First-principles data

Compound & Case & Method & Remark & Result \\
\hline
O vacancy in amorphous In–Ga–Zn–O with a cation ratio In:Ga:Zn of 4:2:3 & E$_F$ at the CBM, referenced to ½O$_2$ & HISS & a learned potential made the glass; not checked against measurements & standard deviation among samples of the sum E$_f$(most stable site) + long-range E$_m$, charge +2 0.21 eV \\
amorphous InGaZnO4 (cooled at 270 K/ps) & Zn atom (bonded to 4 O; 3.27 Å from the defect) at an O vacancy (charge +2; the missing O was bonded to 1 Ga and 2 Zn; nearest metals Ga at 2.0 Å, Ga at 3.0 Å, Zn at 3.0 Å, Zn at 3.0 Å and Ga at 3.1 Å) & r2SCAN meta-GGA & such values missed their lab check; a learned potential made the glass; includes a lasting rearrangement of the glass & ⁶⁷Zn quadrupole coupling C_Q (eQV_zz/h) 24.3 MHz; asymmetry η$_Q$ of the quadrupole coupling tensor 0.87 \\
cleavage of the ScI$_2$–OH bond in gas-phase ScI$_2$(OH) & - & ωB97M-V//ωB97X-D3(BJ) & not checked against measurements; unsure, as CCSD(T) disagrees & BDE(0 K) 5.30 eV \\
3-hexyne adsorbed on bare Ru(0001) & not dissociated, surface concentration 0.99E14 cm-2 & vdW-DF2 & the same calculation in r2SCAN+rVV10 missed its lab check & binding energy to the surface (negative if bound) -1.78 eV \\
cleavage of the SiCl$_3$–GeH$_3$ bond in gas-phase Si(GeH$_3$)Cl$_3$ & - & PBE0-D3(BJ)//ωB97X-D3(BJ) & not checked against measurements & BDE(0 K) 3.08 eV \\
GaN (0001) growth surface, 2×2, with N adatoms and H surface coverage & neutral Ge atom on Ga's site, cell cross-section 1.05 nm² parallel to the surface & r²SCAN+rVV10 & this method missed its lab check; the polar slab has an unscreened field & segregation energy from the fifth atomic layer to the top atomic layer (a covered site) (negative if favourable) -0.55 eV; segregation energy from the fifth atomic layer to the top atomic layer (a site that bears an adatom) (negative if favourable) -0.53 eV; third-atomic-layer segregation energy referenced to the fifth atomic layer (negative if exothermic) -0.27 eV \\
[Cu(C$_2$H$_6$O$_7$P$_2$)(H$_2$O)]⁻ dissolved in water & distorted T-shaped, singlet, ligand bound by 2 phosphoryl O, protonated at alcohol O and phosphoryl O ×2; ligand, in any protonation state: 1-hydroxyethane-1,1-diphosphonate & B3LYP-D4/C-PCM with no outer waters & - & largest harmonic vibrational wave number ν̃ 3820 cm^-1 \\
Al at the Σ27 (115)[1-10] symmetric tilt grain boundary in fcc Cu & 1.0 solute atoms per nm² & RPBE & the same calculation in r2SCAN missed its lab check; may depend on the cell's size & most negative segregation energy among the sites, from the most stable site in bulk Cu (negative = attractive) -0.06 eV \\